DFT results

Formula & Symmetry & Theory & Free-carrier plasma energy without interband screening [eV] & Minimum Drude plasma frequency over polarization directions [eV] & Lowest plasmon energy [eV] & Plasmonic quality factor −ε$_{1}$/ε$_{2}$ at 633 nm & Solar absorptivity of the opaque material [%] & Luminous transmittance of a 10 nm thick film [%] \\
\hline
La5PtSb2 & Pbam & r²SCAN+rVV10 & 1.72 & 1.35 & 13.00 & 0.03 & 48 & 41 \\